Computed values

Ga14AgMg in P4/mmm | DFT (r2SCAN) | DOS(EF): 0.34 per eV per atom
USc2K2S6 in C2/m | r2SCAN+rVV10 | magnitude of CQ(Sc): 2.60 MHz | max. NQR freq. (Sc): 0.551 MHz
SnCaSe2 in P4/nmm | r2SCAN+rVV10 | Vzz(Ca): -0.08 ×10²¹ V/m² | EFG asymmetry parameter η at the Ca site: 0.00 | magnitude of CQ(Ca): 0.079 MHz | max. NQR freq. (Ca): 0.017 MHz | Vzz(Sn): 6.69 ×10²¹ V/m² | EFG asymmetry parameter η at the Sn site: 0.00
InGe2NbO8 in I-4m2 | DFT (r2SCAN) | number of 4p electrons per germanium atom in filled states: 0.9 | centre of gravity of the occupied Ge 4p states with respect to the top of the valence band: -3.83 eV | number of 4d electrons per niobium atom in filled states: 2.4 | centre of gravity of the occupied Nb 4d states with respect to the top of the valence band: -3.58 eV | number of 2p electrons per oxygen atom in filled states: 4.9 | centre of gravity of the occupied O 2p states with respect to the top of the valence band: -2.25 eV
PaUO4 in P4/mmm | hybrid DFT (HSE06) | calculated band-gap energy: 0.12 eV
CoLi2P2O7 in C2/c | r2SCAN+U | mean atoms-in-molecules (AIM) basin volume for Li: 3.1 Å^3 | mean atoms-in-molecules (AIM) basin volume for Co: 12.4 Å^3 | mean atoms-in-molecules (AIM) basin volume for P: 2.9 Å^3 | mean atoms-in-molecules (AIM) basin volume for O: 17.4 Å^3
PdRhSb in P4/nmm | DFT (r2SCAN) | Vzz(Rh): 2.33 ×10²¹ V/m² | EFG asymmetry parameter η at the Rh site: 0.00 | Vzz(Pd): -5.13 ×10²¹ V/m² | EFG asymmetry parameter η at the Pd site: 0.00 | magnitude of CQ(Pd): 81.9 MHz | max. NQR freq. (Pd): 24.6 MHz
Sn7Co8La21C12 in Fm-3m | DFT (r2SCAN) | formation energy: -0.52 eV/atom
lead hexaaluminate (PbAl12O19) in P63/mmc | DFT (r2SCAN) | number of 2p electrons per oxygen atom in filled states: 5.2 | centre of gravity of the occupied O 2p states with respect to the top of the valence band: -3.25 eV
NaZn(CO3)(OH) in Pc | DFT (r2SCAN) | elastic stiffness C46: 7.2 GPa
Al6Cu6Sc in Immm | DFT (r2SCAN) | optical reflectivity R at 450 nm: 55 % | optical reflectivity R at 550 nm: 56 % | optical reflectivity R at 633 nm: 59 % | optical reflectivity R at 650 nm: 59 %
SnAgPt2 in P4/mmm | DFT (r2SCAN) | hyperbolic window width: 0.00 eV | ⟨ε2^inter⟩ (800–2500 nm): 15
BiGdCa2O6 in R3 | r2SCAN shifted to the HSE06 gap | n∞: 2.00 | electronic part of the relative permittivity (εel): 4.00 | 589 nm refractive index: 2.06 | optical anisotropy Δn in the long-wavelength limit: 0.035 | birefringence value (Δn) at λ = 589 nm: 0.037 | Abbe coefficient: 20
TmMn2Ge2 in I4/mmm | DFT (r2SCAN) | DOS(EF): 0.52 per eV per atom
α-ferrous sulfate | r2SCAN+U shifted to the HSE06 gap | n∞: 1.71 | electronic part of the relative permittivity (εel): 2.94 | 589 nm refractive index: 1.73 | optical anisotropy Δn in the long-wavelength limit: 0.020 | birefringence value (Δn) at λ = 589 nm: 0.021 | Abbe coefficient: 55
Ag2BaS2 in I4/mmm | DFT (r2SCAN) | mean Bader charge on silver atoms: 0.32 e | mean Bader charge on barium atoms: 1.49 e | mean Bader charge on sulfur atoms: -1.07 e
In4Pd5Sc in P4/mmm | DFT (r2SCAN) | Sc 3d projected DOS at the Fermi level (states/eV per Sc atom): 0.53 | Pd 4d projected DOS at the Fermi level (states/eV per Pd atom): 0.20 | In 5s projected DOS at the Fermi level (states/eV per In atom): 0.089 | In 5p projected DOS at the Fermi level (states/eV per In atom): 0.31
IrFe4W in F-43m | DFT (r2SCAN) | Vzz(W): 0.00 ×10²¹ V/m² | Vzz(Fe): -4.92 ×10²¹ V/m² | EFG asymmetry parameter η at the Fe site: 0.00 | Vzz(Ir): 0.00 ×10²¹ V/m²
NHS2O4F2 in P21 | r2SCAN+rVV10 | me*: 0.71 m0
Sn4Cu3PdLa2 in P-4m2 | DFT (r2SCAN) | mean Bader charge on lanthanum atoms: 1.54 e | mean Bader charge on palladium atoms: -0.88 e | mean Bader charge on copper atoms: -0.43 e | mean Bader charge on tin atoms: -0.23 e
TiHfCAs in P-3m1 | DFT (r2SCAN) (remark: metallic, and in good metals electrons carry most of the heat) | bulk-to-shear modulus ratio: 1.70 | longitudinal sound velocity: 5.98 km/s | vt: 3.43 km/s | average speed of sound: 3.81 km/s | Debye temperature TD: 465 K | κph,min: 1.2 W/(m K)
C14H13BrN2OS in P-1 | r2SCAN+rVV10 | mean atoms-in-molecules (AIM) basin volume for C: 9.4 Å^3 | mean atoms-in-molecules (AIM) basin volume for H: 6.0 Å^3 | mean atoms-in-molecules (AIM) basin volume for O: 16.7 Å^3 | mean atoms-in-molecules (AIM) basin volume for N: 13.4 Å^3 | mean atoms-in-molecules (AIM) basin volume for S: 30.8 Å^3 | mean atoms-in-molecules (AIM) basin volume for Br: 37.4 Å^3
VCsSe3 in C2221 | r2SCAN+rVV10 | σ_abs/V for a small spherical nanoparticle in water at λ = 400–700 nm: 15 μm²/μm³ | σ_abs/V for a small spherical nanoparticle in water at λ = 700–1350 nm: 3.6 μm²/μm³
TiFeF6 in P-1 | r2SCAN+U | elastic stiffness C45: -0.9 GPa | elastic stiffness C46: 6.9 GPa | elastic stiffness C56: 21.6 GPa